MACE-MPA-0 (machine-learned potential) predicts that CdSbTe2Cl (C2/m) (remark: without LO-TO splitting) has an ω_max(Γ) of 188 cm-1.